crystal, symmetry, functional, remark, energy of mixing from MgPb4S4Se and MgPb4Te4Se in the C2/m structure [meV/atom]
Pb4MgTe2S2Se, "C2/m, No. 12", TM, doubtful: it includes the strain energy of another functional's geometry, 29.06